β-Ga₂O₃(010) with no adsorbed species, band of the rock of CH3 bonded to Si (mixed with the antisymmetric Si-C stretch of CH3 bonded to Si; the 2nd highest in wavenumber of 3 such; 2 modes per cell) at the reacting site after the step SiMe3(NMe2) → SiMe3* + NMe2*, 1.4 nm² cell by PBEsol (remark: not checked against measurements; the product may have lower forms) => per-cell infrared absorption intensity for light polarized normal to the surface 4.0 km/mol